Simulation summary

Q: What does DFT (PBEsol) give for Cu2HgSnSe2Te2 (space group P1, #1)?
A: The volume per atom is 26.8 Å³/atom.

Q: What does DFT (PBEsol) give for TiMoTaO6 (space group P-31c, #163)?
A: The volume per atom is 11.0 Å³/atom.